Computed values

We ran ωB97M-V//ωB97X-D3(BJ) on the gas-phase ligand exchange Ru(C2H5)Cp(CO)2 + AlCl3 → RuCpCl(CO)2 + Al(C2H5)Cl2 (remark: not checked against measurements) and found that its Δ_rH(298 K) is 46.1 kJ/mol, its ΔG_rxn (100 °C, 1 bar) is 37.8 kJ/mol, its ΔG_rxn (200 °C, 1 bar) is 36.0 kJ/mol, its ΔG_rxn (300 °C, 1 bar) is 34.3 kJ/mol and its ΔG_rxn (400 °C, 1 bar) is 32.6 kJ/mol. When the gas-phase reaction SiMe4 + H2O → SiMe3(OH) + CH4 is calculated with CCSD(T)//PBE0-D3(BJ), the ΔH_rxn at 298 K is -103.1 kJ/mol. When the gas-phase ligand exchange NbBr5 + AlH3 → NbHBr4 + AlH2Br is calculated with r2SCAN-D4//ωB97X-D3(BJ) (remark: not checked against measurements), the Δ_rH(298 K) is -59.5 kJ/mol. We ran optB88-vdW//PBE0-D3(BJ) on the gas-phase reaction SiH3CH2CHCH2 → CH2CHCH2 + SiH3 and found that its Δ_rH(298 K) is 276.0 kJ/mol. When the gas-phase reaction Si(NMe2)3(NEtMe) → SiH(NMe2)3 + MeN=CHMe is calculated with CCSD(T)//PBE0-D3(BJ) (remark: not checked against measurements), the ΔH_rxn at 298 K is 145.4 kJ/mol. When the gas-phase abstraction GeCl4 + H → GeCl3 + HCl is calculated with CCSD(T)//ωB97X-D3(BJ), the Δ_rH(298 K) is -42.4 kJ/mol. We ran r2SCAN-D4//ωB97X-D3(BJ) on the gas-phase reaction CH3CH2SH + SiCl(OSiH3)3 → HCl + Si(OSiH3)3(SCH2CH3) (second reactant: a molecular model of a chloride; surface modeled: silica) (remark: not checked against measurements) and found that its Δ_rH(298 K) is 39.1 kJ/mol. When the gas-phase abstraction Mo(N(CH3)2)4 + H → Mo(CH3NCH2)(N(CH3)2)3 + H2 is calculated with r2SCAN-D4//ωB97X-D3(BJ) (remark: the same calculation in ωB97M-V missed its lab check on transition metals' reaction enthalpies), the Δ_rH(298 K) is -161.4 kJ/mol. When the gas-phase reaction SnCl3(OiPr) → SnCl3(OH) + propene is calculated with ωB97M(2)//PBE0-D3(BJ) (remark: not checked against measurements), the ΔH_rxn at 298 K is 68.8 kJ/mol. When the gas-phase reaction Hf(CH3O)3Cp + Si(OH)2(OSiH3)2 → Hf(OSi(OH)(OSiH3)2)(CH3O)3 + CpH (second reactant: a molecular model of a geminal silanol; surface modeled: silica) is calculated with ωB97M-V//ωB97X-D3(BJ) (remark: not checked against measurements), the Δ_rH(298 K) is -21.3 kJ/mol, the ΔG_rxn (100 °C, 1 bar) is -14.6 kJ/mol, the ΔG_rxn (200 °C, 1 bar) is -12.4 kJ/mol, the ΔG_rxn (300 °C, 1 bar) is -10.2 kJ/mol and the ΔG_rxn (400 °C, 1 bar) is -7.8 kJ/mol. We ran PBE0-D3(BJ) on the gas-phase reaction Al(CH2CHCH2)I2 → AlHI2 + CH2CCH2 (remark: not checked against measurements) and found that its Δ_rH(298 K) is 182.5 kJ/mol and its entropy change of the reaction at 298 K and 1 bar is 152 J/(mol K). When the gas-phase reaction ZrCl3(OtBu) → ZrCl3(OH) + Me2C=CH2 is calculated with ωB97M-V//PBE0-D3(BJ) (remark: not checked against measurements), the ΔH_rxn at 298 K is 83.3 kJ/mol, the G(products) − G(reactants) at 298 K and 1 bar is 30 kJ/mol, the G(products) − G(reactants) at 500 K and 1 bar is -9 kJ/mol and the G(products) − G(reactants) at 700 K and 1 bar is -49 kJ/mol.